At the PBEsol level, Y2ScAlO6 (R-3) shows an elastic stiffness c13 of 60.70 GPa, an elastic stiffness c33 of 243.5 GPa, an elastic stiffness c44 of 60.58 GPa, a polycrystalline Poisson's ratio ν (Hill average) of 0.282, a polycrystalline longitudinal sound velocity of 7.151 km/s and a vt (polycrystal) of 3.941 km/s.

According to PBEsol, MoNi (P4/mmm) has an elastic stiffness c13 of 217.8 GPa, an elastic stiffness c33 of 331.0 GPa and an elastic stiffness c44 of 157.7 GPa.

According to PBE, AgBS2 (I-42d) has an elastic stiffness c13 of 75.60 GPa, an elastic stiffness c33 of 105.3 GPa, an elastic stiffness c44 of 22.48 GPa and a polycrystalline Poisson's ratio ν (Hill average) of 0.366.

According to PBEsol, scandium orthoaluminate (R3c) has an elastic stiffness c13 of 99.29 GPa, an elastic stiffness c33 of 254.4 GPa, an elastic stiffness c44 of 103.8 GPa and a polycrystalline Poisson's ratio ν (Hill average) of 0.270.

According to PBEsol, Li4BaN2 (I41/amd) has an elastic stiffness c13 of 23.55 GPa, an elastic stiffness c33 of 124.1 GPa, an elastic stiffness c44 of 10.26 GPa, a polycrystalline Poisson's ratio ν (Hill average) of 0.321, a polycrystalline longitudinal sound velocity of 5.096 km/s and a vt (polycrystal) of 2.619 km/s.

According to PBE, NiCuAl (P3m1) has an elastic stiffness c13 of 84.92 GPa, an elastic stiffness c33 of 266.4 GPa, an elastic stiffness c44 of 51.38 GPa, a polycrystalline Poisson's ratio ν (Hill average) of 0.328, a polycrystalline longitudinal sound velocity of 5.548 km/s and a vt (polycrystal) of 2.810 km/s.

At the PBE+D3(BJ) level, Sb2STe2 (R3m) shows an elastic stiffness c13 of 27.81 GPa, an elastic stiffness c33 of 50.14 GPa and an elastic stiffness c44 of 35.97 GPa.

According to PBEsol, NiCdZnSn (P3m1) has an elastic stiffness c13 of 62.06 GPa, an elastic stiffness c33 of 148.0 GPa, an elastic stiffness c44 of 21.15 GPa, a polycrystalline Poisson's ratio ν (Hill average) of 0.374, a polycrystalline longitudinal sound velocity of 3.662 km/s and a vt (polycrystal) of 1.643 km/s.

At the PBEsol level, RuNiGe2 (P4/mmm) shows an elastic stiffness c13 of 156.6 GPa, an elastic stiffness c33 of 263.4 GPa, an elastic stiffness c44 of 39.41 GPa, a polycrystalline Poisson's ratio ν (Hill average) of 0.388, a polycrystalline longitudinal sound velocity of 5.125 km/s and a vt (polycrystal) of 2.189 km/s.

According to LDA, NiZnSn2 (P-3m1) has an elastic stiffness c13 of 57.59 GPa, an elastic stiffness c33 of 181.9 GPa and an elastic stiffness c44 of 50.39 GPa.

According to PBEsol, ordered W0.5Mo0.5N (P-3m1) has an elastic stiffness c13 of 245.0 GPa, an elastic stiffness c33 of 824.0 GPa and an elastic stiffness c44 of 301.5 GPa.

According to PBEsol, InAlS3 (R3c) has an elastic stiffness c13 of 52.86 GPa, an elastic stiffness c33 of 138.4 GPa, an elastic stiffness c44 of 34.56 GPa, a polycrystalline Poisson's ratio ν (Hill average) of 0.306, a polycrystalline longitudinal sound velocity of 5.878 km/s and a vt (polycrystal) of 3.106 km/s.

According to PBEsol, MoCrC2 (P-3m1) has an elastic stiffness c13 of 224.6 GPa, an elastic stiffness c33 of 804.3 GPa, an elastic stiffness c44 of 312.9 GPa, a polycrystalline Poisson's ratio ν (Hill average) of 0.225, a polycrystalline longitudinal sound velocity of 9.397 km/s and a vt (polycrystal) of 5.600 km/s.

According to PBEsol, Hf2CO (R-3m) has an elastic stiffness c13 of 145.8 GPa, an elastic stiffness c33 of 345.4 GPa, an elastic stiffness c44 of 131.7 GPa, a polycrystalline Poisson's ratio ν (Hill average) of 0.271, a polycrystalline longitudinal sound velocity of 5.382 km/s and a vt (polycrystal) of 3.017 km/s.

At the PBEsol level, ordered Mg0.25Cd0.5Zn0.25S (P3m1) shows an elastic stiffness c13 of 45.04 GPa, an elastic stiffness c33 of 107.1 GPa, an elastic stiffness c44 of 16.74 GPa, a polycrystalline Poisson's ratio ν (Hill average) of 0.358, a polycrystalline longitudinal sound velocity of 4.696 km/s and a vt (polycrystal) of 2.207 km/s.

At the optB88-vdW level, BiSbSe2Te (R3m) shows an elastic stiffness c13 of 22.20 GPa, an elastic stiffness c33 of 39.48 GPa, an elastic stiffness c44 of 24.49 GPa and a polycrystalline Poisson's ratio ν (Hill average) of 0.251.